Calculations on TaRu5 (space group P4/mmm) (lattice parameters set to TaCu5 values) with DFT-r2SCAN yield a ρλ along the c-axis of 9.729 10⁻¹⁶ Ω m². Calculations on Ag4IrCu (space group I422) with DFT-PBEsol yield a ρλ along the c-axis of 18.51 10⁻¹⁶ Ω m². Calculations on TiHfC2 (space group R-3m) with DFT (LDA) yield a ρλ along the c-axis of 23.12 10⁻¹⁶ Ω m². With DFT-PBEsol, we obtain for rutile IrO2 a ρλ along the c-axis of 15.54 10⁻¹⁶ Ω m². With DFT-r2SCAN, we obtain for SrAu2AgAl2 (space group P-3m1) a ρλ along the c-axis of 122.9 10⁻¹⁶ Ω m². Calculations on LaSn2Ge2 (space group P-3m1) (lattice parameters set to LaGa2Ge2 values) with DFT-PBEsol yield a ρλ along the c-axis of 11.42 10⁻¹⁶ Ω m². Calculations on Zr2Ru3Si (space group R-3m) with DFT-r2SCAN yield a ρλ along the c-axis of 8.389 10⁻¹⁶ Ω m². With DFT-PBEsol, we obtain for CaYTiPt2 (space group I-4m2) (lattice parameters set to CaScTiPt2 values) a ρλ along the c-axis of 18.27 10⁻¹⁶ Ω m².